First-principles data

Calculations on the aqueous cleavage of the Ta-O bond of TaO(OH)2-OTaO(OH)2 (a cluster model of Ta2O5) by OH⁻ (no further explicit waters, etchant at 1 mol/L, hydrolysis) with ωB97M-V/SMD//B3LYP-D4 (remark: this method missed its lab check; the change with temperature is unreliable; rough, as its top isn't a saddle; the metal has fewer neighbors than in many solids, so may react far more easily than its film; the metal may hold too few waters; with so few waters the barrier may be far off; ωB97M-V's barriers on metals are below measured ones; forms with a further bridge, which can be much lower, were left out) yield a ΔG‡ at 80 °C (maximum rise in G from the reactants or any prior minimum) of 70.1 kJ mol⁻¹ and a base-10 logarithm of the per-bond Eyring rate in s⁻¹ at 80 °C and an etchant concentration of 1 mol L⁻¹ of 2.5. Calculations on aqueous-phase scission of the germanium–silicon bond in Ge(OH)F2-SiH3 (a molecular model for SiGe) by the F⁻ ion (3 further explicit waters, etchant at 1 mol/L, associative path) with ωB97M-V/SMD//B3LYP-D4 (remark: this method missed its lab check; the change with temperature is unreliable; ωB97M-V's barriers for Ge and SiGe are far above those from measured etch rates) yield a ΔG‡ at 80 °C (maximum rise in G from the reactants or any prior minimum) of 163.0 kJ mol⁻¹ and a base-10 logarithm of the per-bond Eyring rate in s⁻¹ at 80 °C and an etchant concentration of 1 mol L⁻¹ of -11.2. With ωB97M-V/SMD//B3LYP-D4, we obtain for the aqueous cleavage of the Mo-N bond of MoO2(OH)-NHMoO2OH (a cluster model of the oxidised surface of a nitride of Mo) by HF with H3O⁺ (3 further explicit waters, etchant at 1 mol/L, its parts already together, a path on which the metal first binds the new group) (remark: this method missed its lab check; the change with temperature is unreliable; the metal has fewer neighbors than in many solids, so may react far more easily than its film; the metal may hold too few waters; ωB97M-V's barriers on metals are below measured ones; forms with a further bridge, which can be much lower, were left out) a ΔG‡ at 80 °C (maximum rise in G from the reactants or any prior minimum) of 36.2 kJ mol⁻¹ and a log10 of the per-bond transition state theory rate in s⁻¹ at 80 °C with 1 M preformed etchant complex of 7.5. Calculations on the wet-etch step in which aqueous HF2⁻ breaks the Si-O bond of the SiO2 cluster model SiF3-OSi(OH)3 (2 further explicit waters, etchant at 1 mol/L, associative path) with ωB97M-V/SMD//B3LYP-D4 (remark: this method missed its lab check; the change with temperature is unreliable) yield a ΔG‡ at 80 °C (maximum rise in G from the reactants or any prior minimum) of 26.5 kJ mol⁻¹ and a base-10 logarithm of the per-bond Eyring rate in s⁻¹ at 80 °C and an etchant concentration of 1 mol L⁻¹ of 8.9. Calculations on H3PO4-induced Ti–O bond scission in Ti(OSiH3)2(OH)-OSiH3 (a cluster representing titanium silicate) in water (3 further explicit waters, etchant at 1 mol/L, a path on which the metal first binds the new group) with ωB97M-V/SMD//B3LYP-D4 (remark: this method missed its lab check; the change with temperature is unreliable; rough, as its top isn't a saddle; the metal has fewer neighbors than in many solids, so may react far more easily than its film; the metal may hold too few waters; ωB97M-V's barriers on metals are below measured ones; forms with a further bridge, which can be much lower, were left out) yield a ΔG‡ at 80 °C (maximum rise in G from the reactants or any prior minimum) of 53.0 kJ mol⁻¹, a base-10 logarithm of the per-bond Eyring rate in s⁻¹ at 80 °C and an etchant concentration of 1 mol L⁻¹ of 5.0, a ΔG‡ at 160 °C (maximum rise in G from the reactants or any prior minimum) of 62.4 kJ mol⁻¹ and a base-10 logarithm of the per-bond Eyring rate in s⁻¹ at 160 °C and an etchant concentration of 1 mol L⁻¹ of 5.4. With ωB97M-V/SMD//B3LYP-D4, we obtain for the aqueous oxidation of the Si-B bond of SiH2(OH)-BH3⁻ (a cluster model of boron-doped silicon) by H2O2 with HCl (3 further explicit waters, etchant at 1 mol/L, its parts already together, one-step oxidation) (remark: this method missed its lab check; the change with temperature is unreliable; another of the molecules may react from a side branch more easily; a lower path may exist) a Gibbs free energy of activation ΔG‡ at 80 °C for the greatest climb from the reactants or any previously reached minimum (whether or not on the path) of 119.7 kJ mol⁻¹ and a log10 of the per-bond transition state theory rate in s⁻¹ at 80 °C with 1 M preformed etchant complex of -4.8. With ωB97M-V/SMD//B3LYP-D4, we obtain for H3PO4-induced breaking of the Si–O bond of Si(OH)–O on a corner of the cage Si4O6, other corners H-terminated, in aqueous solution, as a SiO2 model (3 further explicit waters, etchant at 1 mol/L, associative path) (remark: this method missed its lab check; the change with temperature is unreliable) a ΔG‡ at 80 °C (maximum rise in G from the reactants or any prior minimum) of 70.5 kJ mol⁻¹, a base-10 logarithm of the per-bond Eyring rate in s⁻¹ at 80 °C and an etchant concentration of 1 mol L⁻¹ of 2.4, a ΔG‡ at 160 °C (maximum rise in G from the reactants or any prior minimum) of 88.5 kJ mol⁻¹ and a base-10 logarithm of the per-bond Eyring rate in s⁻¹ at 160 °C and an etchant concentration of 1 mol L⁻¹ of 2.3.